First-principles data

formula  space group  functional  result
cubic NaCl(110)/hexagonal MoTe₂(0001) interface  -  r2SCAN+rVV10  separation work 0.244 J/m2; shortest interatomic distance across the interface 3.39 angstrom; interfacial dipole 0.196 eV
orthorhombic GaO₂H(100)/trigonal Ba₃MgNb₂O₉(011̄1) interface  -  r2SCAN+rVV10  separation work 1.05 J/m2; shortest interatomic distance across the interface 0.971 angstrom; interfacial dipole 2.06 eV
In₀.₅Ga₀.₅As/In₀.₆₂₅Ga₀.₃₇₅As₀.₆₂₅Sb₀.₃₇₅ heterostructure, coherently strained to (001)-oriented InP  -  HSE06+SOC  conduction band discontinuity ΔEc (positive if higher in the second layer) 0.115 eV; valence band discontinuity ΔEv (positive if higher in the first layer) -0.476 eV; calculated band gap of the first layer 0.652 eV; calculated band gap of the second layer 0.291 eV
AsMnNdO  #129  DFT (r2SCAN)  atomic volume 18.5 Å^3/atom